Compound; Space group; Functional; Result
trigonal La-Pd-Pt-In compound La2PdPt3In2; #156; r2SCAN meta-GGA; "Vzz at the Pd nucleus 1.17 ×10²¹ V/m²; palladium electric field gradient (EFG) asymmetry parameter 0.00; size of the Pd NMR quadrupolar coupling CQ 18.7 MHz; maximum palladium nuclear quadrupole resonance (NQR) frequency 5.62 MHz"
orthorhombic Co-Zn-Sn compound CoZnSn; #63; r2SCAN meta-GGA; "Vzz at the Co nucleus -2.36 ×10²¹ V/m²; cobalt electric field gradient (EFG) asymmetry parameter 0.71; size of the Co NMR quadrupolar coupling CQ 24.0 MHz; maximum cobalt nuclear quadrupole resonance (NQR) frequency 4.87 MHz; Vzz at the Zn nucleus 8.85 ×10²¹ V/m²; zinc electric field gradient (EFG) asymmetry parameter 0.33"
monoclinic silver aluminum telluride (Ag3AlTe3); #14; r²SCAN+rVV10; "Vzz at the Al nucleus -1.14 ×10²¹ V/m²; aluminum electric field gradient (EFG) asymmetry parameter 0.46; size of the Al NMR quadrupolar coupling CQ 4.03 MHz; maximum aluminum nuclear quadrupole resonance (NQR) frequency 1.16 MHz"
tetragonal Ba-Rh-In-Ga compound BaRh2InGa; #129; r2SCAN meta-GGA; "Vzz at the Ba nucleus -0.06 ×10²¹ V/m²; barium electric field gradient (EFG) asymmetry parameter 0.00; size of the Ba NMR quadrupolar coupling CQ 0.358 MHz; maximum barium nuclear quadrupole resonance (NQR) frequency 0.179 MHz; Vzz at the In nucleus -0.52 ×10²¹ V/m²; indium electric field gradient (EFG) asymmetry parameter 0.00"
rhombohedral silver scandium titanium selenide (Ag3Sc3TiSe8); #166; r2SCAN meta-GGA; "Vzz at the Ti nucleus -0.62 ×10²¹ V/m²; titanium electric field gradient (EFG) asymmetry parameter 0.00; size of the Ti NMR quadrupolar coupling CQ 3.69 MHz; maximum titanium nuclear quadrupole resonance (NQR) frequency 0.790 MHz"
trigonal potassium lithium rhenium fluoride (KLiReF6); #163; r2SCAN meta-GGA; "Vzz at the F nucleus 10.3 ×10²¹ V/m²; fluorine electric field gradient (EFG) asymmetry parameter 0.18"
rhombohedral CaBi(BO3)2; #148; r2SCAN meta-GGA; "Vzz at the O nucleus -6.61 ×10²¹ V/m²; oxygen electric field gradient (EFG) asymmetry parameter 0.95; size of the O NMR quadrupolar coupling CQ 4.09 MHz; maximum oxygen nuclear quadrupole resonance (NQR) frequency 1.09 MHz"
rhombohedral Y-Co-Ni compound Y2CoNi3; #166; r2SCAN meta-GGA; "Vzz at the Co nucleus 2.87 ×10²¹ V/m²; cobalt electric field gradient (EFG) asymmetry parameter 0.04; size of the Co NMR quadrupolar coupling CQ 29.2 MHz; maximum cobalt nuclear quadrupole resonance (NQR) frequency 6.25 MHz"
orthorhombic Ca-Cu-In compound Ca2Cu2In; #71; r2SCAN meta-GGA; "Vzz at the Ca nucleus 1.09 ×10²¹ V/m²; calcium electric field gradient (EFG) asymmetry parameter 0.36; size of the Ca NMR quadrupolar coupling CQ 1.08 MHz; maximum calcium nuclear quadrupole resonance (NQR) frequency 0.228 MHz; Vzz at the Cu nucleus 5.27 ×10²¹ V/m²; copper electric field gradient (EFG) asymmetry parameter 0.27"
Rb2BaPaSe4; P2/m; r²SCAN+rVV10; "Vzz at the Ba nucleus 7.71 ×10²¹ V/m²; barium electric field gradient (EFG) asymmetry parameter 0.92; size of the Ba NMR quadrupolar coupling CQ 44.0 MHz; maximum barium nuclear quadrupole resonance (NQR) frequency 24.9 MHz"
orthorhombic lanthanum silver gallium oxide (La4AgGaO); #63; r2SCAN meta-GGA; "Vzz at the O nucleus 3.52 ×10²¹ V/m²; oxygen electric field gradient (EFG) asymmetry parameter 0.00; size of the O NMR quadrupolar coupling CQ 2.18 MHz; maximum oxygen nuclear quadrupole resonance (NQR) frequency 0.654 MHz"
rhombohedral sodium barium ruthenium oxide (NaBa3RuO6); #167; r2SCAN meta-GGA; "Vzz at the Na nucleus -1.76 ×10²¹ V/m²; sodium electric field gradient (EFG) asymmetry parameter 0.00; size of the Na NMR quadrupolar coupling CQ 4.42 MHz; maximum sodium nuclear quadrupole resonance (NQR) frequency 2.21 MHz; Vzz at the Ba nucleus -13.4 ×10²¹ V/m²; barium electric field gradient (EFG) asymmetry parameter 0.71"